Simulation summary

- HZO (HfZrO₄) (space group No. 7), La-on-Hf substitution (La_Hf), polar orthorhombic phase, Hf and Zr in alternate (001) planes, charge +1, spin 1, about C1 symmetry, nucleus: Hf with 7 O at 2.02 to 2.25 Å, 7.2 Å from the atom with the most spin: PBEsol on HSE06 geometries (remark: a lower, rearranged state exists; the defect's images may have set the spin's place; the isotropic part lacks core polarization) A_iso(¹⁷⁷Hf) -8.59 MHz, dipolar ¹⁷⁷Hf hyperfine coupling constant T (A∥ = a_iso + 2T) -0.36 MHz
- monoclinic hafnium dioxide, Ni-on-Hf substitution (Ni_Hf), charge +2, spin 1, about C1 symmetry, nucleus: Hf with 7 O at 2.01 to 2.28 Å, 4.04 Å from the atom with the most spin: r²SCAN on HSE06 geometries (remark: hardly checked against measurements for such a metal; a lower, rearranged state exists; the isotropic part lacks core polarization) A_iso(¹⁷⁷Hf) -9.74 MHz, dipolar ¹⁷⁷Hf hyperfine coupling constant T (A∥ = a_iso + 2T) 0.24 MHz
- quartz (silicon dioxide) (space group No. 154), vacancy-Hf pair (v_O–Hf_Si), charge +1, spin 1/2, about C1 symmetry, nucleus: Hf with 3 O at 1.88 Å, part of the defect, 3.02 Å from the atom with the most spin: PBEsol on HSE06 geometries (remark: this charge is never the stable one; the isotropic part lacks core polarization) A_iso(¹⁷⁷Hf) 383 MHz, dipolar ¹⁷⁷Hf hyperfine coupling constant T (A∥ = a_iso + 2T) 26.0 MHz
- hafnon (hafnium orthosilicate), missing Hf atom (v_Hf), charge -3, spin 1/2, about Cs symmetry, nucleus: Hf with 8 O at 1.96 to 2.36 Å, 2.35 Å from the atom with the most spin: r²SCAN on HSE06 geometries (remark: this charge is never the stable one; the isotropic part lacks core polarization) A_iso(¹⁷⁷Hf) -12.2 MHz, dipolar ¹⁷⁷Hf hyperfine coupling constant T (A∥ = a_iso + 2T) -0.52 MHz